amorphous La2Si2O7, one N2 molecule, at one cell's bottleneck, centred 1.68 Å from the nearest atom of the undisturbed glass, closest contact N to O 2.44 Å by r2SCAN+rVV10 (remark: not checked against measurements; a learned potential made the glass; bonds of the glass change; what the saddle joins is unconfirmed; the barrier is only a lower bound for its path; one of the path's saddles is unconfirmed, so the barrier may be too low) -> barrier to permeation (highest point of the easiest path through the glass, relative to the free gas) 2.19 eV, barrier to diffusion (highest point of the easiest path through the glass, relative to the lowest site) 1.84 eV, zero-point correction to the barrier to permeation 0.06 eV